Relaxed structures from a DFT study of Se on N's site in Al7BN8 (Cm)

They can include metastable forms and reference structures, such as a clean host or a free molecule. Learned potentials proposed many of the starting structures, and made any amorphous part.

A periodic cell (Al42B6N47Se, charge +1), relaxed in r2SCAN with forces of up to 0.34 eV/Å left:
96
Lattice="9.7657 0 0.0055 4.8829 -9.1373 0.0027 -0.0177 0 -10.5579" pbc="T T T"
N 12.825 -6.068 -10.544
Al 9.885 -3.098 -10.535
N 8.01 -3.046 -10.536
Al 7.372 -4.545 -9.652
Al 2.48 -1.481 -9.657
Se 5.557 -7.663 -9.627
Al 7.872 -7.641 -9.638
N 10.298 -7.584 -9.627
Al 12.235 -7.578 -9.635
Al 2.47 -4.576 -9.626
N 10.376 -4.602 -9.613
N 5.482 -4.477 -9.64
Al 7.339 -1.596 -9.611
N 10.359 -1.552 -9.649
N 5.488 -1.544 -9.611
Al 4.949 -4.573 -7.852
Al 9.834 -1.532 -7.855
Al 9.896 -7.618 -7.783
N 12.719 -7.492 -7.757
N 3.033 -4.697 -7.796
Al 9.814 -4.554 -7.848
N 7.899 -4.452 -7.802
N 7.918 -1.655 -7.795
Al 4.926 -1.51 -7.848
N 3.011 -1.385 -7.801
N 7.991 -7.74 -7.743
Al 4.81 -7.599 -7.531
Al 7.381 -6.099 -6.968
N 10.584 -6.063 -6.988
B 12.189 -6.066 -6.965
B 7.324 -3.054 -6.994
Al 2.487 -3.044 -6.984
N 5.698 -3.038 -7.02
N 10.416 -3.047 -7.002
N 0.813 -0.013 -6.961
B 2.463 -0.003 -6.97
N 5.537 -0.024 -6.972
Al 7.356 -0.044 -6.955
N 5.533 -6.058 -6.93
N 12.748 -6.087 -5.381
N 7.86 -3.046 -5.407
N 2.975 -0.004 -5.383
Al 9.756 -3.058 -5.294
N 3.139 -3.048 -5.267
Al 5.012 -3.031 -5.27
Al 4.87 -0.001 -5.264
Al 4.881 -6.051 -5.216
N 8.012 -6.089 -5.241
Al 9.882 -6.088 -5.241
Al 0.134 -0.028 -5.206
N 8.026 -0.004 -5.245
N 5.488 -7.585 -4.351
Al 7.369 -7.579 -4.361
N 10.376 -7.638 -4.359
Al 12.256 -7.648 -4.362
N 5.508 -4.556 -4.356
Al 7.381 -4.591 -4.37
Al 2.487 -4.527 -4.373
N 10.377 -4.54 -4.359
Al 2.5 -1.568 -4.373
N 10.39 -1.583 -4.369
N 5.496 -1.495 -4.357
Al 7.372 -1.5 -4.367
Al 4.959 -7.627 -2.574
Al 9.824 -7.603 -2.591
Al 9.833 -4.581 -2.593
Al 4.959 -4.511 -2.613
Al 9.852 -1.562 -2.626
Al 4.944 -1.534 -2.592
N 12.808 -7.746 -2.515
N 7.909 -7.486 -2.516
N 7.924 -4.687 -2.526
N 3.047 -4.442 -2.527
N 3.034 -1.661 -2.53
N 7.932 -1.407 -2.524
N 10.592 -9.135 -1.776
N 5.711 -6.052 -1.783
N 0.659 -0.044 -1.776
B 7.311 -0.006 -1.755
B 7.361 -6.077 -1.738
N 10.432 -6.093 -1.748
Al 12.255 -6.092 -1.735
N 10.59 -3.063 -1.733
B 2.457 -3.048 -1.725
N 5.541 -3.027 -1.706
Al 7.382 -3.046 -1.702
Al 2.507 -0.01 -1.706
Al 9.611 -0.275 -0.171
N 7.943 -6.058 -0.147
Al 4.907 -5.835 -0.13
N 2.98 -3.046 -0.123
N 7.774 -0.028 -0.132
Al 9.828 -6.046 -0.033
Al 4.87 -2.99 0.003
N 3.23 -0.052 -0.018
Al 5.099 -0.037 -0.015

A periodic cell (Al42B6N47Se, charge -1), relaxed in r2SCAN with forces of up to 0.13 eV/Å left:
96
Lattice="9.7657 0 0.0055 4.8829 -9.1373 0.0027 -0.0177 0 -10.5579" pbc="T T T"
N 12.817 -6.119 -10.519
Al 9.872 -3.074 -10.53
Al 4.875 -2.978 -10.549
N 8.002 -2.995 -10.517
N 10.376 -1.549 -9.651
Se 5.655 -7.644 -9.624
Al 7.984 -7.641 -9.629
N 10.267 -7.582 -9.629
Al 2.475 -4.593 -9.616
N 10.377 -4.583 -9.615
N 5.477 -4.477 -9.64
Al 7.374 -4.519 -9.647
Al 2.489 -1.476 -9.646
N 5.516 -1.534 -9.617
Al 12.325 -7.737 -9.537
Al 7.404 -1.45 -9.528
Al 4.965 -1.517 -7.85
Al 9.736 -1.47 -7.876
Al 9.952 -7.596 -7.769
N 3.018 -4.615 -7.791
Al 4.926 -4.591 -7.845
N 7.885 -4.526 -7.802
Al 9.79 -4.523 -7.846
N 3.039 -1.369 -7.797
N 8.024 -7.754 -7.723
N 12.652 -7.255 -7.658
N 7.855 -1.878 -7.693
Al 4.72 -7.65 -7.574
Al 7.432 -0.046 -7.166
B 7.366 -9.127 -6.982
Al 7.357 -6.141 -6.972
N 10.548 -5.999 -6.968
N 5.663 -3.083 -7.003
B 7.313 -3.12 -6.977
Al 2.467 -2.994 -6.986
N 10.394 -3.002 -7.01
N 0.849 -0.005 -6.956
N 5.576 -0.021 -6.991
N 5.503 -6.099 -6.94
B 12.176 -5.981 -6.943
N 7.849 -3.096 -5.373
N 2.997 0.001 -5.372
Al 9.778 -9.135 -5.29
N 12.906 -9.135 -5.332
N 12.734 -6.026 -5.343
N 3.112 -3.032 -5.254
Al 4.985 -3.045 -5.271
Al 9.741 -3.042 -5.298
Al 4.863 -6.061 -5.225
N 7.986 -6.091 -5.23
Al 9.856 -6.063 -5.241
Al 0.125 -0.018 -5.233
Al 7.368 -7.587 -4.357
N 10.371 -7.622 -4.387
Al 12.256 -7.636 -4.436
N 10.385 -1.566 -4.368
Al 2.492 -1.547 -4.368
N 5.492 -1.502 -4.385
Al 7.373 -1.499 -4.442
N 5.491 -7.588 -4.348
N 5.489 -4.565 -4.347
Al 7.363 -4.6 -4.345
Al 2.473 -4.508 -4.345
N 10.361 -4.521 -4.347
N 12.801 -7.727 -2.599
Al 4.946 -7.627 -2.578
Al 9.821 -7.596 -2.616
Al 9.827 -4.569 -2.582
Al 4.951 -4.51 -2.601
Al 4.938 -1.529 -2.619
Al 9.834 -1.544 -2.623
N 7.92 -1.418 -2.61
N 7.908 -7.481 -2.512
N 7.918 -4.68 -2.506
N 3.04 -4.433 -2.503
N 3.027 -1.655 -2.53
N 10.567 -9.13 -1.835
N 10.438 -6.092 -1.759
N 5.699 -6.046 -1.777
N 0.644 -0.037 -1.753
B 7.313 -0.003 -1.847
B 7.376 -6.062 -1.714
Al 12.264 -6.119 -1.726
N 10.583 -3.054 -1.73
B 2.459 -3.049 -1.708
N 5.541 -3.013 -1.715
Al 7.385 -3.007 -1.693
Al 2.497 -0.005 -1.694
N 7.741 -0.016 -0.356
N 7.969 -6.038 -0.159
Al 4.891 -5.839 -0.123
N 2.992 -3.049 -0.12
Al 9.567 -0.243 -0.118
Al 9.86 -6.035 -0.033
N 3.254 -0.059 -0.026
Al 5.145 -0.039 -0.042

A periodic cell (Al42B6N47Se, atomic moments summing to 0.4 μB), relaxed in r2SCAN with forces of up to 0.13 eV/Å left:
96
Lattice="9.7657 0 0.0055 4.8829 -9.1373 0.0027 -0.0177 0 -10.5579" pbc="T T T"
Al 4.865 -2.994 -10.55
N 8.081 -9.134 -10.544
N 12.832 -6.063 -10.544
N 8.008 -3.066 -10.528
Al 9.881 -3.094 -10.533
Se 5.575 -7.658 -9.629
N 10.334 -7.593 -9.631
Al 12.249 -7.579 -9.628
Al 7.883 -7.538 -9.573
Al 2.476 -4.572 -9.622
Al 7.409 -4.61 -9.623
N 10.387 -4.59 -9.623
N 5.497 -4.481 -9.639
Al 7.339 -1.604 -9.61
N 10.363 -1.551 -9.645
Al 2.488 -1.459 -9.645
N 5.484 -1.54 -9.612
Al 4.966 -4.571 -7.85
Al 9.773 -4.591 -7.865
Al 9.825 -1.548 -7.851
Al 9.853 -7.6 -7.797
N 3.044 -4.706 -7.793
N 7.913 -1.622 -7.796
Al 4.921 -1.502 -7.845
N 3.011 -1.428 -7.793
N 7.959 -7.875 -7.673
N 12.737 -7.486 -7.748
N 7.871 -4.341 -7.75
Al 4.827 -7.61 -7.517
Al 7.422 -6.11 -7.063
N 10.6 -6.07 -6.981
B 12.199 -6.072 -6.969
Al 2.48 -3.067 -6.983
N 10.407 -3.073 -7.008
N 5.682 -3.019 -7.012
B 7.323 -3.026 -6.989
N 0.8 -0.042 -6.951
B 2.47 -0.037 -6.957
N 5.532 -0.008 -6.973
Al 7.352 -0.025 -6.954
N 5.554 -6.062 -6.94
N 12.759 -6.088 -5.375
N 7.855 -3.022 -5.394
N 2.972 -0.035 -5.358
N 8.012 -6.091 -5.284
N 3.127 -3.053 -5.257
Al 9.75 -3.064 -5.298
Al 4.999 -3.026 -5.271
Al 4.865 -0.001 -5.263
Al 4.894 -6.054 -5.23
Al 9.879 -6.09 -5.247
Al 0.125 -0.038 -5.205
N 8.016 -0.003 -5.236
N 5.489 -7.591 -4.361
Al 7.374 -7.584 -4.393
N 10.379 -7.637 -4.358
Al 12.258 -7.644 -4.36
N 5.507 -4.553 -4.37
Al 7.383 -4.589 -4.406
Al 2.487 -4.536 -4.368
N 10.379 -4.545 -4.36
Al 2.494 -1.575 -4.352
N 10.383 -1.591 -4.361
N 5.49 -1.495 -4.35
Al 7.366 -1.497 -4.355
Al 4.957 -7.625 -2.584
Al 9.822 -7.599 -2.591
N 7.91 -7.491 -2.556
N 7.925 -4.673 -2.572
Al 9.831 -4.584 -2.594
Al 4.958 -4.511 -2.625
Al 9.846 -1.562 -2.619
Al 4.943 -1.532 -2.584
N 12.806 -7.748 -2.513
N 3.047 -4.438 -2.525
N 3.033 -1.656 -2.509
N 7.926 -1.405 -2.515
N 10.588 -9.134 -1.767
B 7.374 -6.073 -1.774
N 5.697 -6.049 -1.809
N 0.66 -0.04 -1.779
Al 7.393 -9.123 -1.689
N 10.431 -6.092 -1.738
Al 12.254 -6.09 -1.728
Al 7.386 -3.06 -1.699
N 10.59 -3.062 -1.731
B 2.462 -3.039 -1.713
N 5.543 -3.03 -1.709
B 7.311 -0.009 -1.749
N 7.926 -6.052 -0.278
Al 9.618 -0.282 -0.171
Al 4.914 -5.82 -0.148
N 2.989 -3.034 -0.119
N 7.786 -0.033 -0.129
Al 9.803 -6.048 -0.011
Al 5.081 -0.024 -0.004

A periodic cell (Al42B6N47Se, charge +1), relaxed in r2SCAN with forces of up to 0.36 eV/Å left:
96
Lattice="9.7657 0 0.0055 4.8829 -9.1373 0.0027 -0.0177 0 -10.5579" pbc="T T T"
Al 4.995 -6.091 -10.55
N 12.891 -6.083 -10.535
N 8.01 -3.055 -10.538
Al 9.879 -3.046 -10.546
N 3.131 -0.001 -10.539
Al 5.004 0 -10.532
N 5.485 -7.642 -9.666
Al 7.345 -7.643 -9.691
N 10.37 -7.545 -9.691
N 5.488 -1.591 -9.695
Al 2.463 -1.497 -9.693
N 10.368 -1.494 -9.663
Al 12.261 -7.573 -9.646
Al 2.481 -4.602 -9.65
N 5.482 -4.557 -9.629
N 10.366 -4.581 -9.627
Al 7.363 -4.536 -9.647
Al 7.378 -1.566 -9.65
Al 9.706 -7.346 -8.011
Al 4.824 -1.793 -8.015
Al 5.013 -7.576 -7.888
Al 4.943 -4.63 -7.858
Al 9.827 -4.506 -7.855
Al 9.895 -1.56 -7.885
N 7.855 -7.705 -7.827
N 12.87 -7.457 -7.817
N 3.034 -4.695 -7.801
N 7.918 -4.447 -7.8
N 7.986 -1.682 -7.821
N 2.975 -1.438 -7.831
N 5.685 -9.135 -7.016
B 7.308 -9.136 -7.001
N 5.541 -6.098 -6.973
Al 7.361 -6.065 -6.959
B 12.235 -6.079 -6.996
N 10.585 -6.033 -7.022
Al 2.477 -3.074 -6.962
N 5.705 -3.102 -7.023
B 7.348 -3.063 -6.998
N 10.423 -3.038 -6.97
Se 5.562 0 -6.987
Al 7.782 -0.001 -6.985
N 12.73 -6.099 -5.403
N 7.847 -3.042 -5.404
Al 4.863 -6.091 -5.271
N 8.025 -6.09 -5.251
Al 9.901 -6.09 -5.252
N 3.143 -3.049 -5.255
Al 5.018 -3.047 -5.252
Al 9.745 -3.046 -5.268
N 2.906 0 -5.35
Al 0.205 0.001 -5.209
N 8.098 0 -5.203
Al 4.739 0 -4.946
N 5.495 -4.599 -4.365
Al 7.373 -4.598 -4.364
Al 2.491 -4.542 -4.367
N 10.378 -4.538 -4.363
Al 7.387 -1.485 -4.352
Al 12.268 -7.653 -4.349
N 5.492 -7.564 -4.336
N 10.381 -7.611 -4.29
Al 7.348 -7.54 -4.333
Al 2.465 -1.599 -4.337
N 10.374 -1.572 -4.334
N 5.5 -1.524 -4.293
Al 4.946 -7.623 -2.565
Al 4.958 -4.571 -2.594
Al 9.84 -4.567 -2.592
Al 9.831 -1.513 -2.563
N 12.8 -7.741 -2.503
Al 9.842 -7.575 -2.521
N 7.926 -7.486 -2.507
N 7.925 -4.695 -2.527
N 3.043 -4.444 -2.53
N 3.042 -1.654 -2.511
Al 4.96 -1.562 -2.524
N 7.919 -1.4 -2.506
N 10.586 -9.136 -1.726
N 5.71 -6.09 -1.739
B 7.336 -6.081 -1.722
N 10.437 -6.056 -1.718
Al 12.272 -6.084 -1.7
B 2.453 -3.058 -1.725
N 5.554 -3.08 -1.72
Al 7.388 -3.055 -1.702
N 10.592 -3.045 -1.736
N 0.661 0.001 -1.722
Al 2.501 -0.002 -1.706
B 7.333 -0.002 -1.713
N 7.867 -6.082 -0.126
N 2.984 -3.058 -0.13
N 7.856 -0.001 -0.111
Al 9.763 -6.047 -0.034
Al 4.88 -3.091 -0.036
Al 9.753 0.001 -0.01

A periodic cell (Al42B6N47Se, charge -1), relaxed in r2SCAN with forces of up to 0.45 eV/Å left:
96
Lattice="9.7657 0 0.0055 4.8829 -9.1373 0.0027 -0.0177 0 -10.5579" pbc="T T T"
Al 9.887 -9.136 -10.534
Al 4.972 -6.076 -10.546
N 12.868 -6.093 -10.519
Al 9.855 -3.062 -10.542
N 7.986 -3.046 -10.523
N 5.483 -7.631 -9.682
Al 7.35 -7.635 -9.736
N 10.373 -7.557 -9.672
N 5.49 -1.578 -9.676
Al 2.467 -1.503 -9.74
N 10.366 -1.504 -9.679
Al 12.26 -7.587 -9.637
Al 2.468 -4.614 -9.624
N 10.352 -4.59 -9.61
N 5.468 -4.547 -9.614
Al 7.35 -4.524 -9.621
Al 7.376 -1.552 -9.641
Al 9.715 -7.386 -7.987
Al 4.834 -1.752 -7.991
N 7.853 -7.69 -7.885
Al 4.999 -7.577 -7.904
Al 9.881 -1.56 -7.901
N 2.973 -1.451 -7.889
N 12.857 -7.462 -7.811
N 3.029 -4.698 -7.779
Al 4.937 -4.622 -7.842
Al 9.821 -4.515 -7.838
N 7.912 -4.442 -7.778
N 7.973 -1.678 -7.816
N 5.644 -9.136 -7.069
B 7.295 -9.136 -7.053
N 5.542 -6.104 -6.978
Al 7.368 -6.091 -6.952
B 12.237 -6.073 -6.978
N 10.584 -6.035 -7.014
N 5.702 -3.101 -7.017
B 7.351 -3.068 -6.981
Al 2.484 -3.047 -6.955
N 10.424 -3.032 -6.975
Al 7.748 -0.002 -6.965
Se 10.4 -9.136 -6.842
N 2.835 -0.001 -5.553
N 12.752 -6.091 -5.402
N 7.868 -3.048 -5.404
Al 4.886 -6.102 -5.261
Al 9.767 -3.036 -5.258
N 8.026 -6.114 -5.237
Al 9.904 -6.098 -5.236
N 3.143 -3.023 -5.239
Al 5.021 -3.039 -5.239
Al 0.258 0.001 -5.225
N 8.134 -0.001 -5.196
Al 4.59 0.001 -4.711
N 5.495 -4.601 -4.36
Al 7.377 -4.607 -4.354
Al 2.495 -4.531 -4.357
N 10.379 -4.536 -4.357
Al 12.285 -7.657 -4.338
N 5.521 -7.567 -4.329
Al 7.406 -7.624 -4.274
N 10.43 -7.576 -4.288
N 5.547 -1.561 -4.289
N 10.402 -1.57 -4.327
Al 2.521 -1.515 -4.276
Al 7.403 -1.483 -4.34
Al 4.982 -7.613 -2.558
Al 9.756 -7.638 -2.551
Al 9.819 -4.595 -2.582
Al 4.936 -4.543 -2.585
Al 4.872 -1.499 -2.553
Al 9.867 -1.524 -2.555
N 12.831 -7.754 -2.489
N 7.907 -4.632 -2.52
N 3.027 -4.508 -2.521
N 7.952 -1.387 -2.491
N 7.858 -7.291 -2.41
N 2.974 -1.848 -2.414
Al 2.594 -0.001 -1.863
N 10.411 -6.102 -1.717
Al 12.25 -6.126 -1.698
N 5.674 -6.044 -1.718
B 7.317 -6.022 -1.697
B 2.432 -3.118 -1.699
N 10.558 -3.094 -1.714
N 5.528 -3.035 -1.72
Al 7.366 -3.013 -1.702
N 0.712 0.001 -1.74
N 5.751 0 -1.695
B 7.354 -0.001 -1.709
N 7.859 -6.037 -0.087
N 2.977 -3.101 -0.091
N 7.889 -0.001 -0.092
Al 4.904 -9.136 -0.036
Al 9.752 -6.059 -0.027
Al 4.869 -3.078 -0.031
N 3.153 0 -0.041

A periodic cell (Al42B6N47Se, charge -3), relaxed in r2SCAN with forces of up to 0.30 eV/Å left:
96
Lattice="9.7657 0 0.0055 4.8829 -9.1373 0.0027 -0.0177 0 -10.5579" pbc="T T T"
Al 4.976 -6.087 -10.55
N 12.87 -6.097 -10.53
Al 4.814 -3.083 -10.512
N 7.998 -3.052 -10.52
Al 5.015 -0.012 -10.53
N 5.482 -7.643 -9.684
Al 7.353 -7.64 -9.734
N 10.367 -7.562 -9.669
N 5.519 -1.558 -9.678
Al 2.5 -1.528 -9.713
N 10.383 -1.513 -9.701
Al 12.255 -7.593 -9.637
Al 2.515 -4.583 -9.602
N 5.506 -4.593 -9.639
N 10.376 -4.596 -9.63
Al 7.365 -4.537 -9.613
Al 7.384 -1.561 -9.616
Al 4.668 -1.962 -8.058
Al 9.69 -7.435 -7.971
N 7.828 -7.621 -7.886
Al 4.962 -7.539 -7.902
Al 4.822 -4.489 -7.885
Al 9.952 -1.548 -7.899
N 12.825 -7.535 -7.814
Al 9.876 -4.539 -7.846
N 7.973 -4.441 -7.786
N 8.037 -1.694 -7.813
N 2.85 -1.214 -7.842
N 2.935 -4.91 -7.744
N 5.586 -9.08 -7.05
B 7.262 -9.082 -7.065
Al 2.607 -3.067 -7.119
B 12.193 -6.158 -6.99
N 10.543 -6.101 -7.001
N 5.502 -6.034 -7.014
Al 7.336 -6.034 -6.975
N 5.845 -3.114 -6.98
B 7.402 -3.077 -6.977
N 10.5 -3.046 -7.004
Al 7.733 -0.052 -6.964
Se 5.476 -0.126 -6.909
N 7.706 -9.086 -5.526
N 12.744 -6.136 -5.389
N 7.939 -3.052 -5.376
Al 4.876 -6.084 -5.288
N 3.168 -3.031 -5.304
Al 5.055 -3.04 -5.273
Al 9.825 -3.041 -5.292
Al 5.114 -9.122 -5.227
N 8.003 -6.097 -5.245
Al 9.883 -6.108 -5.246
N 8.11 -0.014 -5.185
Al 4.608 -0.008 -4.742
N 5.5 -4.597 -4.353
Al 7.381 -4.59 -4.357
Al 2.512 -4.544 -4.412
N 10.394 -4.549 -4.374
N 10.416 -1.56 -4.352
Al 12.276 -7.667 -4.335
N 5.507 -7.553 -4.338
Al 7.392 -7.605 -4.292
N 10.422 -7.584 -4.303
N 5.564 -1.574 -4.283
Al 2.534 -1.523 -4.341
Al 7.418 -1.506 -4.334
Al 9.743 -7.677 -2.568
Al 4.982 -7.612 -2.567
Al 9.818 -4.606 -2.601
N 3.024 -4.526 -2.567
Al 4.931 -4.531 -2.58
Al 4.861 -1.492 -2.559
Al 9.874 -1.532 -2.577
N 12.833 -7.762 -2.488
N 7.905 -4.63 -2.52
N 2.958 -1.858 -2.474
N 7.96 -1.397 -2.485
N 7.85 -7.29 -2.429
Al 2.608 -0.016 -1.884
N 0.719 -0.004 -1.758
N 10.405 -6.121 -1.737
Al 12.248 -6.125 -1.708
N 5.671 -6.048 -1.728
B 7.317 -6.024 -1.699
B 2.424 -3.124 -1.735
N 10.538 -3.101 -1.747
N 5.506 -3.029 -1.688
Al 7.349 -3.014 -1.684
N 5.771 -0.003 -1.69
B 7.365 -0.005 -1.695
N 2.937 -3.109 -0.207
N 7.875 -6.049 -0.107
N 3.159 -0.006 -0.06
N 7.908 -0.006 -0.095
Al 9.77 -6.065 -0.031
Al 9.889 -3.07 0.006
Al 0.036 -0.011 -0.045

A periodic cell (Al42B6N47Se, charge -2, atomic moments summing to 0.4 μB), relaxed in r2SCAN with forces of up to 0.31 eV/Å left:
96
Lattice="9.7657 0 0.0055 4.8829 -9.1373 0.0027 -0.0177 0 -10.5579" pbc="T T T"
Al 4.975 -6.086 -10.55
N 12.869 -6.101 -10.528
Al 4.838 -3.08 -10.541
N 7.989 -3.05 -10.517
Al 9.857 -3.066 -10.543
Al 5.011 -0.004 -10.534
N 5.481 -7.638 -9.683
Al 7.35 -7.634 -9.734
N 10.37 -7.559 -9.67
N 5.507 -1.563 -9.679
Al 2.469 -1.496 -9.735
N 10.366 -1.507 -9.691
Al 12.256 -7.595 -9.637
Al 2.478 -4.617 -9.621
N 5.491 -4.578 -9.63
N 10.357 -4.596 -9.621
Al 7.359 -4.535 -9.616
Al 7.38 -1.554 -9.625
Al 9.702 -7.413 -7.977
Al 4.737 -1.904 -8.034
N 7.841 -7.66 -7.888
Al 4.979 -7.556 -7.902
Al 4.882 -4.543 -7.865
Al 9.91 -1.554 -7.9
N 2.891 -1.323 -7.869
N 12.837 -7.491 -7.81
N 2.973 -4.801 -7.768
Al 9.845 -4.529 -7.84
N 7.944 -4.445 -7.78
N 8.005 -1.686 -7.812
N 5.611 -9.109 -7.062
B 7.273 -9.126 -7.065
N 5.519 -6.062 -7.001
Al 7.35 -6.067 -6.967
N 10.563 -6.07 -7.008
B 12.216 -6.109 -6.989
Al 2.542 -3.051 -7.025
N 5.796 -3.114 -6.978
B 7.383 -3.079 -6.966
N 10.461 -3.04 -6.988
Al 7.734 -0.025 -6.967
Se 5.495 -0.082 -6.889
N 7.71 -9.118 -5.543
N 12.747 -6.107 -5.395
N 7.91 -3.052 -5.381
Al 4.882 -6.093 -5.278
N 3.161 -3.025 -5.27
Al 9.8 -3.039 -5.271
Al 5.124 -9.131 -5.229
N 8.014 -6.107 -5.244
Al 9.892 -6.101 -5.244
Al 5.045 -3.042 -5.247
N 8.117 -0.007 -5.193
Al 4.603 -0.006 -4.743
N 5.497 -4.603 -4.351
Al 7.379 -4.603 -4.354
Al 2.504 -4.534 -4.379
N 10.388 -4.544 -4.362
Al 12.28 -7.659 -4.341
N 5.51 -7.562 -4.337
Al 7.396 -7.619 -4.292
N 10.423 -7.582 -4.301
N 5.556 -1.566 -4.281
N 10.408 -1.564 -4.336
Al 2.527 -1.516 -4.301
Al 7.411 -1.495 -4.335
Al 9.751 -7.653 -2.563
Al 4.981 -7.614 -2.566
Al 9.818 -4.598 -2.589
Al 4.934 -4.539 -2.578
Al 4.869 -1.501 -2.55
Al 9.869 -1.531 -2.563
N 12.83 -7.759 -2.491
N 7.906 -4.632 -2.519
N 3.025 -4.513 -2.535
N 7.955 -1.394 -2.486
N 7.855 -7.295 -2.427
N 2.968 -1.852 -2.433
Al 2.595 -0.005 -1.871
N 10.408 -6.11 -1.727
Al 12.248 -6.128 -1.706
N 5.674 -6.05 -1.725
B 7.318 -6.027 -1.704
B 2.43 -3.118 -1.703
N 10.551 -3.098 -1.723
N 5.516 -3.036 -1.697
Al 7.356 -3.015 -1.689
N 0.711 -0.002 -1.749
N 5.755 0.001 -1.696
B 7.356 -0.005 -1.707
N 7.865 -6.045 -0.102
N 2.955 -3.103 -0.123
N 7.895 -0.003 -0.097
N 8.04 -9.134 -0.049
Al 9.756 -6.066 -0.03
Al 0.023 -0.003 -0.042

A periodic cell (Al42B6N47Se, atomic moments summing to 0.4 μB), relaxed in r2SCAN with forces of up to 0.36 eV/Å left:
96
Lattice="9.7657 0 0.0055 4.8829 -9.1373 0.0027 -0.0177 0 -10.5579" pbc="T T T"
Al 5 -6.096 -10.551
N 8.016 -9.134 -10.537
Al 9.892 -9.135 -10.524
N 12.895 -6.084 -10.536
Al 4.843 -3.088 -10.544
N 8.018 -3.055 -10.529
Al 9.888 -3.046 -10.546
N 5.485 -7.644 -9.662
Al 7.348 -7.637 -9.682
N 10.37 -7.541 -9.685
N 5.513 -1.569 -9.707
Al 2.481 -1.503 -9.679
N 10.378 -1.495 -9.667
Al 12.26 -7.574 -9.641
Al 2.503 -4.591 -9.638
N 5.507 -4.582 -9.64
N 10.379 -4.578 -9.629
Al 7.374 -4.54 -9.637
Al 7.384 -1.563 -9.636
Al 4.731 -1.926 -8.07
Al 9.699 -7.375 -7.994
Al 4.992 -7.554 -7.883
Al 4.893 -4.565 -7.877
Al 9.847 -4.519 -7.852
Al 9.923 -1.554 -7.879
N 7.844 -7.674 -7.824
N 12.854 -7.485 -7.813
N 2.983 -4.795 -7.772
N 7.943 -4.44 -7.794
N 8.016 -1.688 -7.814
N 2.908 -1.316 -7.791
N 5.65 -9.106 -7.007
B 7.289 -9.12 -7.014
N 5.521 -6.059 -6.989
N 10.567 -6.064 -7.009
B 12.215 -6.104 -6.995
Al 7.346 -6.041 -6.967
Al 2.526 -3.072 -7.021
N 5.771 -3.107 -6.993
B 7.37 -3.063 -6.988
N 10.454 -3.045 -6.978
Se 5.529 -0.08 -7.034
Al 7.76 -0.019 -6.982
N 12.728 -6.112 -5.389
N 7.881 -3.04 -5.382
N 7.789 -9.12 -5.336
Al 4.862 -6.081 -5.28
N 8.013 -6.084 -5.251
Al 9.889 -6.093 -5.25
N 3.157 -3.045 -5.278
Al 5.036 -3.043 -5.257
Al 9.772 -3.044 -5.276
Al 5.075 -9.127 -5.207
N 8.085 -0.002 -5.196
Al 4.747 -0.001 -4.972
N 5.498 -4.595 -4.355
Al 7.377 -4.591 -4.36
Al 2.498 -4.54 -4.387
N 10.384 -4.542 -4.366
Al 2.476 -1.59 -4.358
Al 12.263 -7.654 -4.346
N 5.486 -7.556 -4.334
N 10.376 -7.615 -4.294
Al 7.346 -7.539 -4.333
N 10.382 -1.563 -4.339
N 5.503 -1.522 -4.282
Al 7.389 -1.49 -4.346
Al 4.946 -7.62 -2.565
Al 4.955 -4.563 -2.585
Al 9.84 -4.566 -2.596
Al 9.833 -1.512 -2.568
N 12.8 -7.741 -2.501
Al 9.841 -7.579 -2.524
N 7.925 -7.481 -2.506
N 7.924 -4.69 -2.522
N 3.04 -4.448 -2.546
N 3.041 -1.651 -2.527
Al 4.958 -1.563 -2.514
N 7.921 -1.4 -2.501
N 5.548 -9.135 -1.722
N 10.589 -9.131 -1.725
N 5.711 -6.091 -1.741
B 7.341 -6.082 -1.719
N 10.437 -6.057 -1.72
Al 12.273 -6.08 -1.701
B 2.451 -3.057 -1.733
N 5.545 -3.079 -1.694
Al 7.381 -3.052 -1.686
N 10.583 -3.045 -1.747
Al 2.507 -0.004 -1.708
B 7.338 0 -1.706
N 2.963 -3.057 -0.181
N 12.75 -9.135 -0.11
N 7.877 -6.083 -0.132
Al 9.771 -6.044 -0.028
Al 9.761 -0.001 -0.007
